Computed values

Cd6Te5Se (I222) was studied in GGA-PBEsol, where its alloy formation enthalpy from the P3121 parent compounds CdTe and CdSe equals 4.931 meV/atom.
Within GGA-PBEsol, K2MgZrSe3S (No. 6) is found to have a bulk modulus of 43 GPa.
A slab cut parallel to the (010) plane of CoPt3Ni3 (thickness ≈ 7 Å, indices referred to the ordered cell, Pd substituted for the outermost Pt) was studied in GGA-PBEsol, where its work function equals 5.13 eV.
Within SevenNet-0 (machine-learned potential), CuAg3 (No. 194) is found to have an E_f of 0.07 eV/atom.
Within PET-OMat-S (machine-learned potential), CaY2Ag6 (No. 191) is found to have a bulk modulus of 56 GPa.
Within GGA-PBEsol, Zr3GaO (Cmcm) is found to have a density of states within about 0.2 eV of the Fermi energy of 0.507 states/eV per atom, a VRH shear modulus G of 77.24 GPa, a Young's modulus (Voigt–Reuss–Hill average) of 198.8 GPa, a Poisson's ratio ν_H in the Hill approximation of 0.287, a polycrystalline longitudinal elastic wave velocity v_l of 5.983 km/s and a v_t (polycrystal) of 3.269 km/s.
Titanium at the aluminum position (Ti_Al) (site 1 of 2) in D022 tantalum trialuminide (x_Ti = 6.67%) was studied in optPBE-vdW, where its density of states within about 0.4 eV of the Fermi energy equals 0.293 states/eV per atom.
Gallium at the zinc position (Ga_Zn) (site 2 of 2) in MgCdZnO3 (No. 10) (x_Ga = 12.5%) was studied in mTASK, where its calculated largest spacing between adjacent energy levels near the Fermi level equals 1.753 eV and its calculated highest occupied to lowest unoccupied eigenvalue gap equals 0.000 eV.
Ag2ClBr (No. 122) was studied in SCAN, where its calculated largest spacing between adjacent energy levels near the Fermi level equals 1.456 eV and its calculated highest occupied to lowest unoccupied eigenvalue gap equals 1.456 eV.
Within GGA-PBEsol, Mn4GaGe3 (R3) is found to have a density of states within about 0.4 eV of the Fermi energy of 0.776 states/eV per atom, a spin polarization ratio near the Fermi energy of 0.19 % and a largest local spin magnetic moment μ_spin of 1.797 μ_B.
A neutral phosphorus monovacancy (V_P) (site 1 of 6) in In2GaAl3P6 (No. 156) (36-atom host supercell, chemical potentials taken from the elemental phases) was studied in r2SCAN meta-GGA, where its defect formation enthalpy ΔH_f equals 2.76 eV.
A neutral O interstitial in Sc2ZrGa9 (P4/mmm) (24-atom cell, from the pure elements) was studied in mBEEF (remark: doubtful: it includes the strain energy of another functional's geometry), where its defect formation enthalpy ΔH_f equals -1.84 eV.
A neutral nitrogen monovacancy (V_N) (site 2 of 4) in Y4Sc3InN8 (No. 10) (32-atom host supercell, chemical potentials taken from the elemental phases) was studied in GGA-PBEsol, where its defect formation enthalpy ΔH_f equals 3.57 eV.
Molybdenum at the tungsten position (Mo_W) in ZrW4O12 (No. 139) (1 out of 8) was studied in PET-MAD-S 1.6 (machine-learned potential), where its ΔE_sub equals 0.42 eV.
SrSb2Se4 (No. 43) was studied in r2SCAN meta-GGA, where its calculated largest spacing between adjacent energy levels near the Fermi level equals 1.546 eV and its calculated highest occupied to lowest unoccupied eigenvalue gap equals 1.546 eV.
The (11-20) surface of In4P3Sb (R3m) (8.5 Å film) was studied in r2SCAN meta-GGA, where its electron affinity equals 3.84 eV.